| Compound | Symmetry | Theory | Absolute value of the spin moment μS at the U site (SOC included) [Bohr magnetons] | Absolute value of the spin moment μS at the V site (SOC included) [Bohr magnetons] |
|---|---|---|---|---|
| Ba₃U₂VO₉ (barium uranium vanadium oxide) | P3̄m1, trigonal | r2SCAN+U | 0.89 | 2.09 |